Compound & Symmetry & System & Theory & Calculated minimum direct band gap [eV] & experiment \\
\hline
TlHfS$_2$F & P2$_1$/m & - & HSE06 hybrid DFT & 2.224 & - \\
BiVO4 & C2 & (100) surface, 12.6 Å film & AM05 & 2.762 & - \\
RbSb & P212121 & (100) surface, 10.8 Å film & HISS & 0.303 & bulk RbSb (P212121): band gap = 0.88 eV \\
Ge$_2$PtS$_2$Te$_2$ & C2/m & isolated sheet, 3-layer slab & r2SCAN meta-GGA & 0.883 & - \\
RbGaF$_3$ & P-1 & - & GGA-PBEsol & 4.620 & - \\
(11-20) ordered Ga$_{0.75}$Al$_{0.25}$As$_{0.75}$Sb$_{0.25}$ surface & R3m & t$_{film}$ = 4.1 Å & HSEsol & 2.244 & - \\
KCl2 & C2/m & (010) surface, 8.6 Å film & HSE06 hybrid DFT & 3.580 & - \\
hexagonal La$_2$O$_2$S & - & - & HSE06@PBE & 4.782 & - \\
(110) GeTe$_2$ surface & I-42d & t$_{film}$ = 8.2 Å & HSEsol+SOC & 0.467 & - \\
Ca$_2$BiF & P2$_1$/c & - & GW (G0W0 from r2SCAN) & 1.844 & - \\
(101) t-HfO$_2$ surface & - & t$_{film}$ = 5.8 Å & GGA-PBEsol & 4.459 & bulk HfO2 (phase not stated): smallest direct gap = 5.9 eV \\
(001) BaLa$_2$SnO$_6$ surface & P2$_1$/c & t$_{film}$ = 4.4 Å & HISS & 3.677 & - \\
(11-20) Rb$_2$YScS$_4$ surface & P-3m1 & t$_{film}$ = 7.8 Å & r2SCAN+D3(BJ)-ATM & 2.525 & - \\
MgCdS2 & Pna21 & - & HSE12 & 3.665 & - \\
(11-20) RbSnInCl$_6$ surface & P312 & t$_{film}$ = 14.1 Å & HISS & 4.678 & - \\
α-Ga2O3 & R-3c & (0001) surface, 6.7 Å film & GGA-PBEsol & 3.173 & bulk Ga2O3 (α (corundum), R-3c): smallest direct gap = 5.3 eV \\